gaseous ZrCl2Br2, name: dibromodichlorozirconium
functional: ωB97M-V//ωB97X-D3(BJ)
vertical ionization energy: 11.02 eV

gaseous AuBr3, name: gold tribromide
functional: ωB97M-V//ωB97X-D3(BJ)
remark: not checked against measurements; spin-contaminated
vertical ionization energy: 9.97 eV